crystal & space group & system & functional & remark & result & measured \\
\hline
MoSb$_2$W & P$\bar{6}$m2 & +0.8% biaxial strain in the (10-10) plane & GGA-PBEsol & - & density of states within about 0.2 eV of the Fermi level 0.534 states/eV per atom; mean Fermi velocity 4.929 10⁵ m/s & - \\
SSeZr & P$\bar{6}$m2 & on the lattice of MoSSe & PBE+D3(BJ) & - & density of states within about 0.2 eV of the Fermi level 0.571 states/eV per atom & - \\
CdIn & P$\bar{6}$m2 & - & DFT-LDA & - & density of states within about 0.2 eV of the Fermi level 0.408 states/eV per atom; elastic constant C11 60.50 GPa; elastic constant C12 54.33 GPa; elastic constant C13 45.16 GPa; elastic constant C33 66.90 GPa; elastic constant C44 -3.23 GPa & - \\
Cd$_2$ISb & P4/mmm & - & GGA-PBE & - & density of states within about 0.2 eV of the Fermi level 0.329 states/eV per atom; mean Fermi velocity 8.589 10⁵ m/s & - \\
Cd$_3$PSb & P3m1 & at 2 GPa & GGA-PBEsol & - & density of states within about 0.2 eV of the Fermi level 0.273 states/eV per atom & - \\
CSi & P6$_3$/mmc & - & RPBE & - & density of states within about 0.2 eV of the Fermi level 0.114 states/eV per atom; energy relative to the R3m structure 794.1 meV/atom & - \\
HfSe$_4$Ta & C2/m & -1% biaxial strain in the (001) plane & DFT-LDA & - & density of states within about 0.2 eV of the Fermi level 0.355 states/eV per atom & - \\
α-Fe & - & - & GGA-PBEsol & - & density of states within about 0.2 eV of the Fermi level 0.950 states/eV per atom; mean Fermi velocity 4.122 10⁵ m/s; spin polarisation near the Fermi level 45.84 %; shear modulus (Hill average) 100.9 GPa; Young's modulus (Hill average) 264.3 GPa; elastic constant C11 328.2 GPa & shear modulus 82 GPa (α, 293 K), Young's modulus 210 GPa (welded), C11 226 GPa (α, 298 K) \\
CoPd & P-6m2 & - & GGA-PBEsol & - & density of states within about 0.2 eV of the Fermi level 1.000 states/eV per atom; mean Fermi velocity 3.433 10⁵ m/s; spin polarisation near the Fermi level -72.86 %; largest spin moment on one atom 1.926 μB & CoPd (phase not stated): ordered moment 1.97 μB (for Co, neutron diffraction) \\
As$_2$F$_2$SbV & P$\bar{6}$m2 & on the lattice of SbNbAs2F2 & PBE+D3(BJ) & - & density of states within about 0.2 eV of the Fermi level 0.515 states/eV per atom & - \\
HfSe$_2$Te$_2$V & - & two-dimensional structure, -2% uniaxial strain along a shortest lattice vector & GGA-PBEsol & - & density of states within about 0.2 eV of the Fermi level 0.505 states/eV per atom; spin polarisation near the Fermi level 62.78 %; largest spin moment on one atom 1.421 μB & - \\
FeBr2 & - & sheet, on the lattice of FeCl2 & WC & - & density of states within about 0.2 eV of the Fermi level 0.698 states/eV per atom; spin polarisation near the Fermi level -99.99 %; largest spin moment on one atom 3.491 μB & - \\
AsBrNi$_2$ & P$\bar{6}$m2 & at 15 GPa & WC & - & density of states within about 0.2 eV of the Fermi level 0.494 states/eV per atom; mean Fermi velocity 4.261 10⁵ m/s & - \\
PdPtSi$_2$ & Pmn2$_1$ & at 12 GPa & GGA-PBEsol & - & density of states within about 0.2 eV of the Fermi level 0.226 states/eV per atom & - \\
GeSe$_2$Zn & P4mm & - & rVV10 & - & density of states within about 0.2 eV of the Fermi level 0.251 states/eV per atom; mean Fermi velocity 5.432 10⁵ m/s & - \\
GaSn$_2$ & Fm$\bar{3}$m & - & GGA-PBE & doubtful & density of states within about 0.2 eV of the Fermi level 0.633 states/eV per atom; mean Fermi velocity 9.712 10⁵ m/s & - \\
CoMnS & F$\bar{4}$3m & at 3 GPa & GGA-PBEsol & - & density of states within about 0.2 eV of the Fermi level 0.599 states/eV per atom; mean Fermi velocity 2.561 10⁵ m/s; spin polarisation near the Fermi level 99.82 %; largest spin moment on one atom 3.096 μB & - \\
TiV$_2$ & Fd$\bar{3}$m & +0.75% uniaxial strain along [111] & GGA-PBEsol & - & density of states within about 0.2 eV of the Fermi level 2.573 states/eV per atom; energy relative to the unstrained cell -0.062 meV/atom; uniaxial stress, positive in tension -0.100 GPa & - \\
MoN & P6$_3$mc & - & GGA-PBEsol & - & density of states within about 0.2 eV of the Fermi level 0.716 states/eV per atom; mean Fermi velocity 3.709 10⁵ m/s & - \\
CoPtAl2 & P4/mmm & - & GGA-PBE & - & density of states within about 0.2 eV of the Fermi level 0.327 states/eV per atom; mean Fermi velocity 6.802 10⁵ m/s; spin polarisation near the Fermi level 24.74 %; largest spin moment on one atom 0.784 μB & - \\
NbN & Fm-3m & on the lattice of ZrN & PBE+SOC & - & density of states within about 0.2 eV of the Fermi level 0.599 states/eV per atom; mean Fermi velocity 7.071 10⁵ m/s & - \\
Ta4B3 & R3m & on the lattice of Ta4C3 & r²SCAN & - & density of states within about 0.2 eV of the Fermi level 0.420 states/eV per atom & - \\
IrRu & P4/mmm & - & GGA-PBEsol & - & density of states within about 0.2 eV of the Fermi level 0.892 states/eV per atom; mean Fermi velocity 7.045 10⁵ m/s & - \\
N$_3$NbTa$_2$ & Amm2 & - & GGA-PBEsol & doubtful & density of states within about 0.2 eV of the Fermi level 0.056 states/eV per atom & - \\
CrS$_4$V & P$\bar{6}$m2 & - & rVV10 & - & density of states within about 0.2 eV of the Fermi level 0.273 states/eV per atom; spin polarisation near the Fermi level -34.99 %; largest spin moment on one atom 0.681 μB & - \\
Janus PtSSe & P3m1 & - & PBE+D3(BJ) & doubtful & density of states within about 0.2 eV of the Fermi level 0.148 states/eV per atom & - \\
Ba$_2$FeMoSe$_6$ & I4/m & at 1.5 GPa & GGA-PBEsol & doubtful & density of states within about 0.2 eV of the Fermi level 0.504 states/eV per atom; spin polarisation near the Fermi level -67.64 %; largest spin moment on one atom 2.494 μB & - \\
MoSTaTe$_3$ & P3m1 & -1.2% uniaxial strain along [1-100] & rev-vdW-DF2 & - & density of states within about 0.2 eV of the Fermi level 0.616 states/eV per atom; energy relative to the unstrained cell 1.445 meV/atom; uniaxial stress, positive in tension -1.505 GPa & - \\
Al$_9$Ni & P$\bar{6}$m2 & - & r²SCAN & - & density of states within about 0.2 eV of the Fermi level 0.365 states/eV per atom & - \\
Tl3Al & P-6m2 & at 2 GPa & GGA-PBE & doubtful & density of states within about 0.2 eV of the Fermi level 0.332 states/eV per atom & - \\
AlGa$_2$N$_4$Sc & Cmmm & on the lattice of ScIn2AlN4 & GGA-PBEsol & doubtful & density of states within about 0.2 eV of the Fermi level 0.046 states/eV per atom & - \\
orthorhombic GeNi & - & +3.38% shear strain between [001] and [010] & DFT-LDA & doubtful: the k-mesh, or the interpolation on it, may be too coarse & density of states within about 0.2 eV of the Fermi level 0.281 states/eV per atom & - \\